The band of the N-H stretch of NH2 bonded to Hf and Si (the lower in wavenumber of 2 such; one mode per cell) at the reacting site after the step N-H* + HfCl4 → N-HfCl3* + HCl on α-cristobalite SiO2(101) with 4.9 NH2 per nm² (1.6 nm² cell) was studied in rev-vdW-DF2 (remark: not checked against measurements; one of several forms of this termination; the product may have lower forms), where its infrared intensity (per cell, field normal to the surface) equals 0.2 km/mol.

The band of the Si-N stretch of NH2 bonded to Si (mixed with the motion of the slab's own bonds; 2 modes per cell) at the reacting site before the step N-H* + SiMe2(NMe2)2 → N-SiMe2(NMe2)* + HNMe2 on (0001)-oriented β-Si₃N₄ with 6.0 NH₂ and 6.0 NH surface species per nm² (in-plane cell area of 1.5 nm²) was studied in GGA-PBEsol (remark: not checked against measurements; rough, from few k-points), where its infrared intensity (per cell, summed over both in-plane directions) equals 200 km/mol.

Within r²SCAN+rVV10, the band of the Si-H stretch of SiH bonded to Ge and two Si (one mode per cell) at the reacting site before the step Cl* + H* → HCl(g) (at two bonded surface atoms (Si-Cl and Ge-H)) on Si(110) covered with hydrogen except at the reacting site (in-plane cell area of 1.3 nm²) (remark: not checked against measurements; this method's intensities are noisy on Si and Ge, and weak ones by twofold or more) is found to have an infrared intensity (per cell, field normal to the surface) of 6.8 km/mol.

Within GGA-PBEsol, the band of the P-H stretch of PH bonded to two In and P (4 modes per cell) on InP(100)-(2×2), ending in P dimers with one H each (in-plane cell area of 1.4 nm²) (remark: not checked against measurements; rough, from few k-points) is found to have an infrared intensity (per cell, summed over both in-plane directions) of 8.9 km/mol.

Within rev-vdW-DF2, the band of the bend of OH bonded to Ge and Hf (the higher in wavenumber of 2 such; one mode per cell) at the reacting site after the step O-H* + HfCl4 → O-HfCl3* + HCl on (2×1)-reconstructed Ge(100) surface with each dimer capped by one OH and one H and all OH on the same side of the row (in-plane cell area of 1.3 nm²) (remark: not checked against measurements; the product may have lower forms) is found to have an infrared intensity (per cell, field normal to the surface) of 81 km/mol.

Within GGA-PBEsol, the band of the bend of OH bonded to two In (3 modes per cell) on hydroxylated bixbyite In2O3(111), with 3.4 bridging OH per nm² (1.8 nm² cell) (remark: not checked against measurements) is found to have an infrared intensity (per cell, field normal to the surface) of 0.5 km/mol.

The band of the antisymmetric Hf-Cl stretch of Cl bonded to Hf (2 modes per cell) at the reacting site after the step Si-H* + HfCl4 → Si-HfCl3* + HCl on Si₀.₅Ge₀.₅(100)-(2×1):H (one H bonded to each dimer atom) (in-plane cell area of 1.2 nm²) was studied in GGA-PBEsol (remark: not checked against measurements; one random arrangement of the alloy; the product may have lower forms), where its infrared intensity (per cell, field normal to the surface) equals 2.0 km/mol.

The band of the bend of OH bonded to two Hf (the lower in wavenumber of 2 such; 2 modes per cell) at the reacting site before the step O-H* + HfBr4 → O-HfBr3* + HBr on hydroxylated monoclinic HfO2(-111), with 2.3 terminal OH and 2.3 bridging OH per nm² (1.3 nm² cell) was studied in r²SCAN+rVV10 (remark: not checked against measurements), where its infrared intensity (per cell, field normal to the surface) equals 58 km/mol.

Within rev-vdW-DF2, the band of the bend of NH bonded to three Ga (2 modes per cell) at the reacting site after the step H2O(g) → OH* + H* (at two bonded surface atoms (bare Ga and bare N)) on clean GaN(10-10) (1.3 nm² cell) (remark: not checked against measurements; the product may have lower forms) is found to have an infrared intensity (per cell, field normal to the surface) of 15 km/mol.

The band of the rock of CH3 bonded to O (2 modes per cell) at the reacting site after the step O-H* + Hf(MeCp)2Me(OMe) → O-Hf(MeCp)2(OMe)* + CH4 on hydroxylated α-Al₂O₃(0001) slab bearing 15.3 bridging OH per square nanometer of surface (in-plane cell area of 1.4 nm²) was studied in rev-vdW-DF2 (remark: not checked against measurements; the product may have lower forms), where its infrared intensity (per cell, field normal to the surface) equals 14 km/mol.

The band of the umbrella of CH3 bonded to Si (3 modes per cell) at the reacting site after the step O-H* + SiMe3(NMe2) → O-SiMe3* + HNMe2 on hydroxylated wurtzite ZnO(0001) slab carrying 5.6 bridging OH groups per square nanometer (in-plane cell area of 1.1 nm²) was studied in GGA-PBEsol (remark: not checked against measurements; the slab has an unscreened polarization field; the product may have lower forms), where its infrared intensity (per cell, field normal to the surface) equals 21 km/mol.

Within GGA-PBEsol, the band of the torsion of NH2 bonded to Al (mixed with the wag of NH2 bonded to Al; the higher in wavenumber of 2 such; one mode per cell) on AlN(0001) with 0.75 ML NH₂ and 0.25 ML NH₃ on the top-layer Al atoms (in-plane cell area of 1.0 nm²) (remark: not checked against measurements; the slab has an unscreened polarization field; rough, from few k-points) is found to have an infrared intensity (per cell, summed over both in-plane directions) of 39 km/mol.

Within GGA-PBEsol, the band of the rock of SiH3 bonded to Si (mixed with the motion of the slab's own bonds; 4 modes per cell) at the reacting site after the step Si2H6(g) → SiH3* + SiH3* (at the two atoms of one dimer (bare Si and bare Si)) on 2×1-reconstructed (001) face of Si₀.₂₅Ge₀.₇₅ otherwise covered with hydrogen (in-plane cell area of 2.5 nm²) (remark: not checked against measurements; the product may have lower forms; rough, from few k-points) is found to have an infrared intensity (per cell, summed over both in-plane directions) of 80 km/mol.

The band of the Ge-F stretch of F bonded to Ge (6 modes per cell) on fluorinated rutile GeO2(110), with 5.6 terminal F and 5.6 bridging F per nm² (in-plane cell area of 1.1 nm²) was studied in GGA-PBEsol (remark: not checked against measurements; rough, from few k-points), where its infrared intensity (per cell, summed over both in-plane directions) equals 0.0 km/mol.